rev-vdW-DF2 predicts that the (100) surface of AlSb in I-4m2 (5.4 Å film) has a work function of 4.3 eV. Experiment gives AlSb (zincblende, F-43m) a work function of 4.86 eV. DFT-PBE gives tetragonal AuGa2 in I4/mcm a theoretical energy band gap of 0.0 eV. In experiments on AuGa2 (CaF2 type, Fm-3m), the band gap is 0 eV (a metal, no gap). rSCAN predicts that a Sn-for-As substitution (Sn(As)) in anti-K2NiF4-type Ca4As2O (10% Sn-doped) has a theoretical widest band gap in the vicinity of the Fermi level of 0.788 eV and a theoretical gap between the highest occupied and lowest unoccupied levels of 0.089 eV. PBE+D3(BJ) gives a sheet of 2H-TaS2 in P63/mmc (1 layer) an energy of cleavage of 0.5 J/m^2. DFT (r2SCAN) predicts that LiLa4AuO8 in Cmmm has a theoretical widest band gap in the vicinity of the Fermi level of 2.117 eV and a theoretical gap between the highest occupied and lowest unoccupied levels of 2.117 eV. DFT (LDA) gives a (100)-oriented surface of orthorhombic WMoSi4 in Cmmm (11.2 Å thin film) a density of states N(E) averaged over approximately E_F ± 0.2 eV of 0.424 states/eV per atom. DFT-PBE predicts that a (100)-oriented surface of monoclinic TiNbGeSi3 in C2 (6.3 Å thin film) has a density of states N(E) averaged over approximately E_F ± 0.2 eV of 0.587 states/eV per atom. PBE+D3(BJ) predicts that monoclinic Bi2Sb2Se3S3 in Cm has a mean separation ⟨d⟩ between sulfur and its 3 closest neighbors of 2.776 angstrom. DFT (r2SCAN) predicts that a Mn-for-Fe substitution (Mn(Fe)) in tetragonal NaFeO2 in P4_12_12 (1 out of 8) has a lattice parameter a of 5.513 angstrom, a cell length c of 7.180 angstrom, an average distance from the impurity site to the 4 nearest atoms of 1.849 angstrom and a ΔV_atom/V_atom of -0.582 %. DFT-PBE gives Fe substituting for Mn in Mn2AlB2 MAB phase in Cmmm (1 in 10) a ΔE_sub of 0.2 eV. DFT-PBE gives a Zn-for-Mg substitution (Zn(Mg)) (site 2 of 2) in trigonal Mg4GeSnO8 in P3m1 (1 out of 8) a lattice parameter a of 6.127 angstrom, a cell length c of 5.154 angstrom, an average distance from the impurity site to the 6 nearest atoms of 2.259 angstrom and a ΔV_atom/V_atom of 0.361 %. r²SCAN+rVV10 predicts that the (001) surface of Cu in Fm-3m (7.1 Å film) has a density of states N(E) averaged over approximately E_F ± 0.2 eV of 0.306 states/eV per atom. PBE+D3(BJ) predicts that Nb substituting for W in TaWSSe3 in P3m1 (25% Nb) has a density of states N(E) averaged over approximately E_F ± 0.4 eV of 0.473 states/eV per atom. CHGNet 0.3.0 (machine-learned potential) predicts that the (100) surface of α-cristobalite SiO2 in P41212 (7.6 Å film) has a surface formation energy of 0.4 J/m^2. Experimentally, SiO2 (phase not stated) has a mean surface energy of 0.287 J/m². DFT-PBEsol predicts that cubic K3TeH in Pm-3m has a volumetric mass density of 2.772 g/cm3, an avg. NN distance r_NN of 2.860 angstrom and a mean separation ⟨d⟩ between hydrogen and its 6 closest neighbors of 2.641 angstrom. CHGNet 0.3.0 (machine-learned potential) gives the (010) surface of NbMnP in Pnma (3.6 Å film) a surface formation energy of 1.3 J/m^2.